DFT results

compound & symmetry & case & method & result & experiment \\
\hline
O$_{2}$Sr & C2/c & 5 GPa & DD-RSH-CAM & calculated minimum vertical band gap 6.639 eV & - \\
Hf2S3Se & Pm & -0.75% biaxial strain in the (100) plane & HSE06+D3 & calculated minimum vertical band gap 1.615 eV; strain energy E$_{s}$ 1.478 meV per atom; average in-plane stress (σ$_{xx}$ + σ$_{yy}$)/2 (tensile > 0) -1.254 GPa & - \\
chalcopyrite ZnSiP2 & I-42d & - & HSE12s & calculated minimum vertical band gap 1.988 eV & smallest direct gap = 2.96 eV (300 K, electroreflectance) \\
Cs2SrSn2Se2S2 & C2/m & - & DFT-HSE06 & calculated minimum vertical band gap 1.702 eV & - \\
CdPb2I6 & C2/m & on the lattice of MgPb2I6 & HISS & calculated minimum vertical band gap 3.419 eV & - \\
Zn6TiO8 & Fm-3m & -1.5% uniaxial strain along [111] & DFT-HSE06 & calculated minimum vertical band gap 3.326 eV & - \\
zinc-blende CdSe & F-43m & -3% biaxial strain in the (110) plane & DFT-HSE06 & calculated minimum vertical band gap 1.415 eV; strain energy E$_{s}$ 12.71 meV per atom; average in-plane stress (σ$_{xx}$ + σ$_{yy}$)/2 (tensile > 0) -2.319 GPa & unstrained CdSe (sphalerite, F-43m): band gap = 1.7 eV (300 K, direct) \\
orthorhombic Br$_{3}$CsPb & Pnma & uniaxial strain ∥ [100]: -2.4% & DFT-HSE06 & calculated minimum vertical band gap 3.833 eV & - \\
Ca2Al2Se5 & P-3m1 & +0.5% biaxial strain in the (0001) plane & HISS & calculated minimum vertical band gap 2.134 eV & - \\
BMg$_{3}$N$_{3}$ & P6$_{3}$/mmc & - & DFT-r2SCAN & calculated minimum vertical band gap 1.820 eV & - \\
AsRhTi & F$\bar{4}$3m & uniaxial strain ∥ [111]: +1% & LAK & calculated minimum vertical band gap 1.935 eV & - \\
zinc-blende BeS & - & biaxially strained by +3% in the (001) plane & DD-r2SCANH & calculated minimum vertical band gap 7.203 eV & - \\